Relaxed structures from a DFT study of atomic Cl adsorbed on Si-terminated CoSi2(111) precovered with 0.7 iPr-dad per nm²

They can include metastable forms and reference structures, such as a clean host or a free molecule. Learned potentials proposed many of the starting structures, and made any amorphous part.

A slab (C8ClCo48H16N2Si96), relaxed in rev-vdW-DF2 with the first 72 atoms held:
171
Lattice="13.1029 0 0 -6.5515 11.3475 0 0 0 27.5" pbc="T T F"
Si 4.368 0 6
Si 10.919 0 6
Si 1.092 1.891 6
Si 7.643 1.891 6
Si -2.184 3.783 6
Si 4.368 3.783 6
Si 1.092 5.674 6
Si 7.643 5.674 6
Si -2.184 7.565 6
Si 4.368 7.565 6
Si -5.46 9.456 6
Si 1.092 9.456 6
Co 2.184 0 6.772
Co 8.735 0 6.772
Co -1.092 1.891 6.772
Co 5.46 1.891 6.772
Co 2.184 3.783 6.772
Co 8.735 3.783 6.772
Co -1.092 5.674 6.772
Co 5.459 5.674 6.772
Co -4.368 7.565 6.772
Co 2.184 7.565 6.772
Co -1.092 9.456 6.772
Co 5.459 9.456 6.772
Si 0 0 7.544
Si 6.551 0 7.544
Si 3.276 1.891 7.544
Si 9.827 1.891 7.544
Si 0 3.783 7.544
Si 6.551 3.783 7.544
Si -3.276 5.674 7.544
Si 3.276 5.674 7.544
Si 0 7.565 7.544
Si 6.551 7.565 7.544
Si -3.276 9.456 7.544
Si 3.276 9.456 7.544
Si 2.184 0 9.088
Si 8.735 0 9.088
Si -1.092 1.891 9.088
Si 5.46 1.891 9.088
Si 2.184 3.783 9.088
Si 8.735 3.783 9.088
Si -1.092 5.674 9.088
Si 5.459 5.674 9.088
Si -4.368 7.565 9.088
Si 2.184 7.565 9.088
Si -1.092 9.456 9.088
Si 5.459 9.456 9.088
Co 0 0 9.861
Co 6.551 0 9.861
Co 3.276 1.891 9.861
Co 9.827 1.891 9.861
Co 0 3.783 9.861
Co 6.551 3.783 9.861
Co -3.276 5.674 9.861
Co 3.276 5.674 9.861
Co 0 7.565 9.861
Co 6.551 7.565 9.861
Co -3.276 9.456 9.861
Co 3.276 9.456 9.861
Si 4.368 0 10.633
Si 10.919 0 10.633
Si 1.092 1.891 10.633
Si 7.643 1.891 10.633
Si -2.184 3.783 10.633
Si 4.368 3.783 10.633
Si 1.092 5.674 10.633
Si 7.643 5.674 10.633
Si -2.184 7.565 10.633
Si 4.368 7.565 10.633
Si -5.46 9.456 10.633
Si 1.092 9.456 10.633
Si 3.286 1.879 12.187
Si 9.829 1.888 12.179
Si 0 3.772 12.178
Si 6.563 3.811 12.183
Si -3.27 5.694 12.185
Si 3.275 5.668 12.179
Si -0.02 7.566 12.188
Si 6.551 7.563 12.182
Si -3.266 9.45 12.18
Si 3.255 9.454 12.177
Si -0.005 11.345 12.184
Si 6.561 11.328 12.187
Co 1.093 1.883 12.928
Co 7.639 1.901 12.91
Co 4.377 3.785 12.932
Co 10.918 3.781 12.924
Co 1.088 5.664 12.914
Co 4.36 7.559 12.931
Co -5.44 9.429 12.95
Co 4.371 11.344 12.941
Co 7.657 5.704 12.972
Co -2.192 7.585 13.004
Co 1.062 9.454 12.962
Co -2.172 11.326 12.96
Si 8.729 0.001 13.674
Si -1.084 1.886 13.705
Si 5.465 1.893 13.7
Si 2.187 3.776 13.7
Si 8.74 3.79 13.687
Si -1.093 5.67 13.686
Si 5.462 5.676 13.713
Si 2.171 7.559 13.675
Si 5.453 9.445 13.668
Si -4.363 11.34 13.699
Si -4.36 7.571 13.819
Si -1.092 9.459 13.813
Si 1.092 1.9 15.238
Si 7.654 1.906 15.207
Si -2.159 3.742 15.219
Si 4.37 3.787 15.241
Si 1.099 5.652 15.215
Si 4.355 7.564 15.245
Si 10.926 0.012 15.268
Si 7.664 5.686 15.284
Si -2.192 7.585 15.316
Si 7.631 9.442 15.253
Si 1.074 9.458 15.291
Si -2.19 11.346 15.27
Co 5.449 9.464 15.944
Co 2.175 0.006 15.994
Co 8.749 0.002 15.95
Co -1.077 1.894 16.019
Co 5.46 1.892 15.997
Co 2.187 3.786 16.008
Co 8.744 3.776 15.982
Co -1.103 5.663 15.967
Co 5.466 5.668 16.014
Co 2.186 7.559 15.956
Co -4.355 7.601 16.233
Co -1.086 9.476 16.204
Si 6.623 0.073 16.626
Si 0.051 7.498 16.637
Si 6.477 7.593 16.63
Si 3.271 1.908 16.661
Si 9.822 1.889 16.676
Si 0.007 3.798 16.693
Si 6.558 3.762 16.668
Si 9.86 5.584 16.669
Si 3.272 5.678 16.685
Si -3.364 9.534 16.746
Si -6.55 11.346 16.677
Si 3.278 9.455 16.76
N -3.731 6.657 18.074
N -2.213 9.46 18.139
H 4.406 0.187 18.345
H 7.493 5.786 18.337
C -2.582 7.08 18.816
C -1.952 8.265 18.84
Cl 3.258 9.442 18.889
C 8.286 6.162 19.004
C -2.112 10.673 19.032
H 7.416 8.155 19.205
H 0.072 10.484 19.196
H 9.224 4.209 19.275
H -2.137 6.303 19.444
H -4.262 10.753 19.374
H -1.076 8.318 19.493
C 7.733 7.311 19.838
C -0.802 10.74 19.815
C 8.743 4.993 19.879
C -3.327 10.744 19.954
H 5.89 0.422 20.176
H 7.859 4.548 20.359
H 6.857 6.967 20.407
H 3.265 0.322 20.549
H 8.487 7.678 20.551
H -3.346 9.89 20.648
H 9.429 5.308 20.678
H -0.808 10.079 20.695

A slab (C8ClCo48H16N2Si96), relaxed in rev-vdW-DF2 with the first 72 atoms held:
171
Lattice="13.1029 0 0 -6.5515 11.3475 0 0 0 27.5" pbc="T T F"
Si 4.368 0 6
Si 10.919 0 6
Si 1.092 1.891 6
Si 7.643 1.891 6
Si -2.184 3.783 6
Si 4.368 3.783 6
Si 1.092 5.674 6
Si 7.643 5.674 6
Si -2.184 7.565 6
Si 4.368 7.565 6
Si -5.46 9.456 6
Si 1.092 9.456 6
Co 2.184 0 6.772
Co 8.735 0 6.772
Co -1.092 1.891 6.772
Co 5.46 1.891 6.772
Co 2.184 3.783 6.772
Co 8.735 3.783 6.772
Co -1.092 5.674 6.772
Co 5.459 5.674 6.772
Co -4.368 7.565 6.772
Co 2.184 7.565 6.772
Co -1.092 9.456 6.772
Co 5.459 9.456 6.772
Si 0 0 7.544
Si 6.551 0 7.544
Si 3.276 1.891 7.544
Si 9.827 1.891 7.544
Si 0 3.783 7.544
Si 6.551 3.783 7.544
Si -3.276 5.674 7.544
Si 3.276 5.674 7.544
Si 0 7.565 7.544
Si 6.551 7.565 7.544
Si -3.276 9.456 7.544
Si 3.276 9.456 7.544
Si 2.184 0 9.088
Si 8.735 0 9.088
Si -1.092 1.891 9.088
Si 5.46 1.891 9.088
Si 2.184 3.783 9.088
Si 8.735 3.783 9.088
Si -1.092 5.674 9.088
Si 5.459 5.674 9.088
Si -4.368 7.565 9.088
Si 2.184 7.565 9.088
Si -1.092 9.456 9.088
Si 5.459 9.456 9.088
Co 0 0 9.861
Co 6.551 0 9.861
Co 3.276 1.891 9.861
Co 9.827 1.891 9.861
Co 0 3.783 9.861
Co 6.551 3.783 9.861
Co -3.276 5.674 9.861
Co 3.276 5.674 9.861
Co 0 7.565 9.861
Co 6.551 7.565 9.861
Co -3.276 9.456 9.861
Co 3.276 9.456 9.861
Si 4.368 0 10.633
Si 10.919 0 10.633
Si 1.092 1.891 10.633
Si 7.643 1.891 10.633
Si -2.184 3.783 10.633
Si 4.368 3.783 10.633
Si 1.092 5.674 10.633
Si 7.643 5.674 10.633
Si -2.184 7.565 10.633
Si 4.368 7.565 10.633
Si -5.46 9.456 10.633
Si 1.092 9.456 10.633
Si 6.537 0.015 12.188
Si 3.266 1.885 12.178
Si 9.836 1.876 12.186
Si -0.004 3.773 12.19
Si 6.556 3.78 12.175
Si -3.271 5.671 12.179
Si 3.286 5.7 12.18
Si 0.004 7.569 12.178
Si 6.568 7.574 12.188
Si -3.295 9.462 12.184
Si 3.274 9.453 12.179
Si 6.554 11.338 12.178
Co 4.362 3.785 12.898
Co 10.905 3.779 12.95
Co 1.098 5.678 12.925
Co 7.657 5.658 12.95
Co -2.182 7.57 12.914
Co 1.086 9.464 12.925
Co 4.378 11.317 12.946
Co 4.339 0.001 12.952
Co 1.096 1.869 12.956
Co 7.656 1.906 12.953
Co 4.385 7.593 12.958
Co -5.467 9.474 13.002
Si 8.729 -0.001 13.698
Si 5.455 1.898 13.688
Si 12.008 1.879 13.694
Si 2.179 3.785 13.689
Si -1.09 5.675 13.696
Si 5.465 5.677 13.675
Si -4.363 7.563 13.69
Si 2.187 7.574 13.708
Si -1.101 9.464 13.7
Si 2.183 0 13.806
Si 8.746 3.775 13.772
Si 5.468 9.455 13.808
Si 4.331 3.792 15.176
Si 7.661 5.614 15.249
Si 1.102 5.69 15.23
Si -2.16 7.57 15.207
Si 1.076 9.464 15.224
Si 4.351 11.316 15.24
Si 4.342 0.008 15.266
Si 1.092 1.882 15.261
Si 7.639 1.923 15.26
Si 10.907 3.794 15.262
Si 4.375 7.575 15.27
Si 7.631 9.473 15.313
Co 8.71 0.023 15.998
Co -1.09 1.896 15.985
Co 5.461 1.903 15.981
Co 2.17 3.782 15.991
Co -1.074 5.687 16.004
Co 5.449 5.656 15.961
Co 2.184 7.576 16.013
Co 8.72 7.552 15.971
Co -1.09 9.463 16.009
Co 2.191 0.014 16.209
Co 8.765 3.781 16.155
Co 5.458 9.482 16.225
Si 9.888 1.825 16.649
Si 3.338 1.966 16.641
Si 6.543 0.007 16.678
Si 13.009 0.066 16.731
Si -0.002 3.801 16.651
Si 6.434 3.788 16.696
Si 3.27 5.66 16.661
Si -3.212 5.76 16.661
Si 6.568 7.467 16.653
Si 0.002 7.579 16.704
Si -3.227 9.389 16.653
Si 3.187 9.491 16.655
N 6.09 8.528 18.066
N -5.503 11.339 18.133
H 1.093 2.066 18.346
H 4.215 7.653 18.335
Cl 7.869 3.789 18.41
C 7.236 8.957 18.808
C -5.242 10.145 18.835
C 1.13 1.203 19.03
C 5.011 8.025 19
H 3.311 1.037 19.204
H 4.144 10.016 19.223
H 5.963 6.075 19.254
H 12.081 1.259 19.363
H 7.683 8.181 19.437
H -4.368 10.198 19.491
C 2.433 1.28 19.823
C 4.463 9.167 19.847
C -0.089 1.259 19.947
C 5.475 6.851 19.863
H 2.56 2.31 20.189
H 4.594 6.396 20.34
H 3.59 8.817 20.418
H -0.061 2.183 20.544
H -0.103 0.403 20.639
H 5.221 9.527 20.559
H 2.427 0.614 20.7
H 6.16 7.164 20.666

A slab (C8ClCo48H16N2Si96), relaxed in rev-vdW-DF2 with the first 72 atoms held:
171
Lattice="13.1029 0 0 -6.5515 11.3475 0 0 0 27.5" pbc="T T F"
Si 4.368 0 6
Si 10.919 0 6
Si 1.092 1.891 6
Si 7.643 1.891 6
Si -2.184 3.783 6
Si 4.368 3.783 6
Si 1.092 5.674 6
Si 7.643 5.674 6
Si -2.184 7.565 6
Si 4.368 7.565 6
Si -5.46 9.456 6
Si 1.092 9.456 6
Co 2.184 0 6.772
Co 8.735 0 6.772
Co -1.092 1.891 6.772
Co 5.46 1.891 6.772
Co 2.184 3.783 6.772
Co 8.735 3.783 6.772
Co -1.092 5.674 6.772
Co 5.459 5.674 6.772
Co -4.368 7.565 6.772
Co 2.184 7.565 6.772
Co -1.092 9.456 6.772
Co 5.459 9.456 6.772
Si 0 0 7.544
Si 6.551 0 7.544
Si 3.276 1.891 7.544
Si 9.827 1.891 7.544
Si 0 3.783 7.544
Si 6.551 3.783 7.544
Si -3.276 5.674 7.544
Si 3.276 5.674 7.544
Si 0 7.565 7.544
Si 6.551 7.565 7.544
Si -3.276 9.456 7.544
Si 3.276 9.456 7.544
Si 2.184 0 9.088
Si 8.735 0 9.088
Si -1.092 1.891 9.088
Si 5.46 1.891 9.088
Si 2.184 3.783 9.088
Si 8.735 3.783 9.088
Si -1.092 5.674 9.088
Si 5.459 5.674 9.088
Si -4.368 7.565 9.088
Si 2.184 7.565 9.088
Si -1.092 9.456 9.088
Si 5.459 9.456 9.088
Co 0 0 9.861
Co 6.551 0 9.861
Co 3.276 1.891 9.861
Co 9.827 1.891 9.861
Co 0 3.783 9.861
Co 6.551 3.783 9.861
Co -3.276 5.674 9.861
Co 3.276 5.674 9.861
Co 0 7.565 9.861
Co 6.551 7.565 9.861
Co -3.276 9.456 9.861
Co 3.276 9.456 9.861
Si 4.368 0 10.633
Si 10.919 0 10.633
Si 1.092 1.891 10.633
Si 7.643 1.891 10.633
Si -2.184 3.783 10.633
Si 4.368 3.783 10.633
Si 1.092 5.674 10.633
Si 7.643 5.674 10.633
Si -2.184 7.565 10.633
Si 4.368 7.565 10.633
Si -5.46 9.456 10.633
Si 1.092 9.456 10.633
Si 0.015 0.016 12.181
Si 6.56 0.015 12.179
Si 3.277 1.909 12.179
Si 9.827 1.889 12.18
Si -0.013 3.78 12.184
Si 6.531 3.789 12.184
Si 3.275 5.671 12.177
Si 9.803 5.672 12.188
Si 6.552 7.546 12.187
Si 0.011 7.557 12.184
Si 3.286 9.445 12.184
Si -3.275 9.455 12.173
Co 4.367 0.003 12.914
Co 7.653 1.91 12.946
Co 10.896 3.781 12.944
Co 1.098 5.651 12.946
Co -2.181 7.566 12.922
Co 1.095 9.465 12.925
Co 7.644 9.45 12.914
Co 4.377 11.345 12.924
Co 1.102 1.917 12.961
Co 4.35 3.804 12.994
Co 7.624 5.658 12.988
Co 4.376 7.544 12.953
Si 2.188 0.002 13.686
Si 8.742 0.003 13.704
Si -1.092 1.891 13.703
Si 5.459 1.893 13.672
Si -1.103 5.671 13.688
Si 2.184 7.563 13.693
Si 8.734 7.564 13.702
Si 5.468 9.449 13.695
Si -1.084 9.458 13.696
Si 2.173 3.789 13.803
Si 8.73 3.782 13.767
Si 5.457 5.674 13.8
Si 7.648 1.887 15.248
Si 10.903 3.78 15.246
Si 1.078 5.668 15.247
Si -2.168 7.588 15.221
Si -5.443 9.458 15.213
Si 1.084 9.473 15.232
Si -2.166 11.305 15.205
Si 4.383 11.337 15.22
Si 1.124 1.891 15.268
Si 4.301 3.796 15.292
Si 7.618 5.654 15.302
Si 4.35 7.561 15.26
Co 5.436 1.887 15.946
Co 8.734 0.012 16.016
Co -1.063 1.885 16.003
Co -1.088 5.687 15.985
Co -4.358 7.554 16.003
Co 2.164 7.582 15.985
Co 5.457 9.448 15.996
Co -1.087 9.456 16.014
Co -4.358 11.33 15.981
Co 8.773 3.771 16.122
Co 2.177 3.811 16.231
Co 5.447 5.679 16.178
Si 6.505 3.726 16.625
Si -0.077 3.808 16.63
Si -3.212 5.737 16.649
Si 6.605 7.63 16.625
Si 6.541 0.009 16.676
Si 3.307 1.792 16.676
Si 9.905 1.82 16.66
Si 3.172 5.756 16.732
Si -0.002 7.573 16.693
Si -3.274 9.452 16.692
Si 3.268 9.475 16.657
Si 6.557 11.32 16.664
N 2.792 2.867 18.068
N 4.279 5.689 18.156
H 0.923 1.975 18.324
H 4.346 7.764 18.339
Cl 7.835 3.732 18.397
C 3.927 3.306 18.824
C 4.531 4.504 18.871
C 1.709 2.358 18.994
C 4.373 6.91 19.034
H 0.818 4.34 19.199
H 6.551 6.726 19.211
H 2.673 0.417 19.267
H 2.221 6.991 19.36
H 4.368 2.537 19.465
H 5.382 4.57 19.552
C 1.139 3.497 19.831
C 5.676 6.987 19.827
C 2.175 1.192 19.869
C 3.152 6.99 19.948
H 5.812 8.021 20.178
H 1.293 0.732 20.339
H 0.264 3.141 20.394
H 1.886 3.87 20.549
H 3.186 7.921 20.533
H 3.129 6.142 20.65
H 2.848 1.516 20.677
H 5.667 6.335 20.713

A slab (C8ClCo48H16N2Si96), relaxed in rev-vdW-DF2 with the first 72 atoms held:
171
Lattice="13.1029 0 0 -6.5515 11.3475 0 0 0 27.5" pbc="T T F"
Si 4.368 0 6
Si 10.919 0 6
Si 1.092 1.891 6
Si 7.643 1.891 6
Si -2.184 3.783 6
Si 4.368 3.783 6
Si 1.092 5.674 6
Si 7.643 5.674 6
Si -2.184 7.565 6
Si 4.368 7.565 6
Si -5.46 9.456 6
Si 1.092 9.456 6
Co 2.184 0 6.772
Co 8.735 0 6.772
Co -1.092 1.891 6.772
Co 5.46 1.891 6.772
Co 2.184 3.783 6.772
Co 8.735 3.783 6.772
Co -1.092 5.674 6.772
Co 5.459 5.674 6.772
Co -4.368 7.565 6.772
Co 2.184 7.565 6.772
Co -1.092 9.456 6.772
Co 5.459 9.456 6.772
Si 0 0 7.544
Si 6.551 0 7.544
Si 3.276 1.891 7.544
Si 9.827 1.891 7.544
Si 0 3.783 7.544
Si 6.551 3.783 7.544
Si -3.276 5.674 7.544
Si 3.276 5.674 7.544
Si 0 7.565 7.544
Si 6.551 7.565 7.544
Si -3.276 9.456 7.544
Si 3.276 9.456 7.544
Si 2.184 0 9.088
Si 8.735 0 9.088
Si -1.092 1.891 9.088
Si 5.46 1.891 9.088
Si 2.184 3.783 9.088
Si 8.735 3.783 9.088
Si -1.092 5.674 9.088
Si 5.459 5.674 9.088
Si -4.368 7.565 9.088
Si 2.184 7.565 9.088
Si -1.092 9.456 9.088
Si 5.459 9.456 9.088
Co 0 0 9.861
Co 6.551 0 9.861
Co 3.276 1.891 9.861
Co 9.827 1.891 9.861
Co 0 3.783 9.861
Co 6.551 3.783 9.861
Co -3.276 5.674 9.861
Co 3.276 5.674 9.861
Co 0 7.565 9.861
Co 6.551 7.565 9.861
Co -3.276 9.456 9.861
Co 3.276 9.456 9.861
Si 4.368 0 10.633
Si 10.919 0 10.633
Si 1.092 1.891 10.633
Si 7.643 1.891 10.633
Si -2.184 3.783 10.633
Si 4.368 3.783 10.633
Si 1.092 5.674 10.633
Si 7.643 5.674 10.633
Si -2.184 7.565 10.633
Si 4.368 7.565 10.633
Si -5.46 9.456 10.633
Si 1.092 9.456 10.633
Si 6.531 0.004 12.188
Si 3.278 1.884 12.181
Si 9.803 1.891 12.186
Si 0.007 3.761 12.185
Si 6.544 3.784 12.183
Si -3.274 5.672 12.179
Si 3.284 5.661 12.188
Si 0.003 7.56 12.178
Si 6.565 7.587 12.184
Si -3.263 9.477 12.183
Si 3.274 9.45 12.17
Si 6.55 11.344 12.182
Co 10.91 0 12.93
Co 10.92 3.777 12.93
Co 1.09 5.665 12.92
Co 7.642 5.679 12.918
Co -2.181 7.567 12.925
Co 4.376 7.562 12.938
Co 1.088 9.454 12.925
Co 4.36 0.021 13.007
Co 1.101 1.862 12.954
Co 7.611 1.895 12.955
Co 4.376 3.762 12.96
Co -5.438 9.484 12.963
Si 12.003 1.885 13.695
Si 2.185 3.774 13.695
Si 8.732 3.784 13.698
Si -1.087 5.667 13.701
Si 5.466 5.672 13.704
Si -4.361 7.572 13.688
Si 2.186 7.561 13.681
Si -1.094 9.454 13.691
Si 5.458 9.46 13.678
Si 2.171 11.341 13.678
Si 2.19 0.008 13.816
Si 5.457 1.894 13.81
Si -2.178 3.794 15.238
Si 1.083 5.677 15.228
Si 7.661 5.676 15.218
Si -2.159 7.521 15.221
Si 1.1 9.444 15.242
Si 4.35 11.344 15.246
Si 4.357 0.024 15.32
Si 1.07 1.878 15.259
Si 7.615 1.9 15.269
Si 4.36 3.778 15.27
Si 4.368 7.569 15.261
Si -5.432 9.465 15.272
Co 8.735 0.001 15.959
Co 11.996 1.905 15.994
Co 2.17 3.787 15.987
Co 8.754 3.78 15.998
Co -1.083 5.665 16.015
Co 5.463 5.662 16
Co -4.358 7.554 15.983
Co 2.182 7.568 15.967
Co -1.109 9.45 15.973
Co 5.47 9.454 15.953
Co 2.189 0.031 16.228
Co 5.465 1.916 16.205
Si 13.023 0.018 16.625
Si 3.262 5.691 16.645
Si 6.556 7.548 16.643
Si 0.049 11.291 16.643
Si 9.826 1.885 16.677
Si 3.182 1.965 16.735
Si 0.004 3.787 16.696
Si 6.626 3.851 16.654
Si -3.275 5.673 16.694
Si 0.004 7.571 16.675
Si -3.25 9.364 16.671
Si 3.279 9.462 16.769
N 4.309 1.896 18.146
N -3.747 10.434 18.074
H 4.365 3.97 18.348
H 7.48 9.553 18.329
C 4.572 0.703 18.849
C -2.603 10.861 18.82
Cl 3.342 9.47 18.897
C 4.39 3.111 19.037
C -4.835 9.933 19
H 0.845 0.576 19.198
H 6.569 2.939 19.23
H 2.236 3.177 19.349
H -3.886 7.985 19.275
H 5.443 0.759 19.508
H -2.158 10.087 19.452
C 5.687 3.186 19.841
C -5.399 11.077 19.832
C 3.162 3.179 19.942
C -4.376 8.766 19.877
H 5.813 4.216 20.205
H 7.842 8.316 20.351
H 6.819 10.73 20.386
H 3.188 4.109 20.529
H 1.896 0.094 20.557
H 3.14 2.33 20.642
H 5.673 2.523 20.719
H -3.697 9.086 20.68

A slab (C8Co48H16N2Si96), relaxed in rev-vdW-DF2 with the first 72 atoms held:
170
Lattice="13.1029 0 0 -6.5515 11.3475 0 0 0 27.5" pbc="T T F"
Si 4.368 0 6
Si 10.919 0 6
Si 1.092 1.891 6
Si 7.643 1.891 6
Si -2.184 3.783 6
Si 4.368 3.783 6
Si 1.092 5.674 6
Si 7.643 5.674 6
Si -2.184 7.565 6
Si 4.368 7.565 6
Si -5.46 9.456 6
Si 1.092 9.456 6
Co 2.184 0 6.772
Co 8.735 0 6.772
Co -1.092 1.891 6.772
Co 5.46 1.891 6.772
Co 2.184 3.783 6.772
Co 8.735 3.783 6.772
Co -1.092 5.674 6.772
Co 5.459 5.674 6.772
Co -4.368 7.565 6.772
Co 2.184 7.565 6.772
Co -1.092 9.456 6.772
Co 5.459 9.456 6.772
Si 0 0 7.544
Si 6.551 0 7.544
Si 3.276 1.891 7.544
Si 9.827 1.891 7.544
Si 0 3.783 7.544
Si 6.551 3.783 7.544
Si -3.276 5.674 7.544
Si 3.276 5.674 7.544
Si 0 7.565 7.544
Si 6.551 7.565 7.544
Si -3.276 9.456 7.544
Si 3.276 9.456 7.544
Si 2.184 0 9.088
Si 8.735 0 9.088
Si -1.092 1.891 9.088
Si 5.46 1.891 9.088
Si 2.184 3.783 9.088
Si 8.735 3.783 9.088
Si -1.092 5.674 9.088
Si 5.459 5.674 9.088
Si -4.368 7.565 9.088
Si 2.184 7.565 9.088
Si -1.092 9.456 9.088
Si 5.459 9.456 9.088
Co 0 0 9.861
Co 6.551 0 9.861
Co 3.276 1.891 9.861
Co 9.827 1.891 9.861
Co 0 3.783 9.861
Co 6.551 3.783 9.861
Co -3.276 5.674 9.861
Co 3.276 5.674 9.861
Co 0 7.565 9.861
Co 6.551 7.565 9.861
Co -3.276 9.456 9.861
Co 3.276 9.456 9.861
Si 4.368 0 10.633
Si 10.919 0 10.633
Si 1.092 1.891 10.633
Si 7.643 1.891 10.633
Si -2.184 3.783 10.633
Si 4.368 3.783 10.633
Si 1.092 5.674 10.633
Si 7.643 5.674 10.633
Si -2.184 7.565 10.633
Si 4.368 7.565 10.633
Si -5.46 9.456 10.633
Si 1.092 9.456 10.633
Si 3.286 1.879 12.187
Si 9.828 1.889 12.178
Si 0.003 3.779 12.178
Si 6.564 3.804 12.184
Si -3.27 5.694 12.185
Si 3.275 5.669 12.18
Si -0.021 7.568 12.188
Si 6.549 7.561 12.182
Si -3.274 9.45 12.181
Si 3.253 9.456 12.187
Si -6.542 11.33 12.186
Si -0.005 11.343 12.183
Co 1.094 1.888 12.925
Co 7.642 1.893 12.915
Co -2.184 3.784 12.922
Co 4.376 3.782 12.931
Co 1.091 5.673 12.921
Co 4.359 7.563 12.923
Co 4.37 11.345 12.928
Co 7.658 5.701 12.967
Co -2.195 7.587 13.004
Co 7.654 9.429 12.953
Co 1.062 9.455 12.958
Co -2.175 11.325 12.959
Si 8.731 0 13.701
Si -1.086 1.885 13.704
Si 5.465 1.891 13.703
Si 2.186 3.778 13.704
Si 8.739 3.789 13.69
Si -1.093 5.672 13.69
Si 5.46 5.678 13.711
Si 2.171 7.561 13.704
Si 5.451 9.448 13.696
Si -4.367 11.34 13.699
Si -4.364 7.571 13.821
Si -1.093 9.458 13.812
Si 10.925 0.011 15.236
Si 1.086 1.9 15.236
Si 7.658 1.897 15.216
Si 10.943 3.739 15.218
Si 4.367 3.787 15.239
Si 1.103 5.66 15.225
Si 4.351 7.564 15.225
Si 7.656 5.683 15.28
Si -2.195 7.584 15.317
Si 7.616 9.442 15.259
Si 1.072 9.457 15.274
Si -2.193 11.344 15.268
Co 2.169 0.006 15.99
Co -1.083 1.884 16.018
Co 5.459 1.887 16
Co 2.184 3.787 16.012
Co 8.741 3.773 15.982
Co -1.102 5.664 15.971
Co 5.458 5.673 16.011
Co 2.188 7.562 16.008
Co 5.439 9.465 15.994
Co 2.202 11.344 16
Co -4.365 7.594 16.233
Co -1.084 9.476 16.207
Si 6.622 0.072 16.645
Si 6.464 7.588 16.649
Si 3.265 1.907 16.661
Si 9.826 1.892 16.694
Si 0 3.791 16.692
Si 6.552 3.766 16.666
Si 9.858 5.579 16.67
Si 3.275 5.675 16.706
Si 0.048 7.499 16.654
Si -3.37 9.53 16.736
Si 3.277 9.453 16.697
Si 6.551 11.346 16.696
N -3.738 6.651 18.076
N -2.23 9.461 18.139
H 4.378 0.188 18.346
H 7.493 5.769 18.341
C -2.593 7.081 18.819
C -1.967 8.268 18.843
C 8.286 6.146 19.007
C -2.143 10.674 19.032
H 7.413 8.135 19.219
H 0.036 10.497 19.213
H 9.237 4.198 19.271
H -2.146 6.307 19.45
H -4.295 10.746 19.359
H -1.094 8.323 19.499
C 7.73 7.289 19.848
C -0.842 10.747 19.829
C 8.751 4.977 19.878
C -3.365 10.74 19.946
H 5.842 0.43 20.191
H 7.87 4.523 20.356
H 6.855 6.94 20.416
H 3.219 0.317 20.541
H 8.484 7.654 20.562
H -3.385 9.885 20.639
H 9.435 5.295 20.678
H -0.853 10.085 20.708
